Simulation summary

Compound & Symmetry & Theory & Remark & ΔHf [eV atom⁻¹] \\
\hline
ordered Ca2Au3InAl3.5Ga0.5 & I-42m & r2SCAN & - & -0.60 \\
ordered Hf0.5Ti0.5Se1.25Te0.75 & Pm & SevenNet-l3i5 (machine-learned potential) & doubtful: it includes the strain energy of another functional's geometry & -1.05 \\
Ga4Se3S & C2/m & r²SCAN+rVV10 & - & -0.71 \\
Al2 Ba1 Pt1 & R3m & HSE06 & doubtful: it includes the strain energy of another functional's geometry & -0.80 \\
Ta3Zr3GaBi2 & P-62m & AM05 & doubtful: the cell's symmetry or starting geometry may have kept it from a lower structure & -0.17 \\
Se10 Sn3 Ti2 & C2/m & HSE06+D3(BJ) & doubtful: it includes the strain energy of another functional's geometry & -0.65 \\
Ag2HgSeI2 & Cmc21 & PBEsol+D3(BJ) & doubtful: it includes the strain energy of another functional's geometry & -0.28 \\
Ba2 Bi1 O6 Sn1 & Fm-3m & TPSS & - & -2.07 \\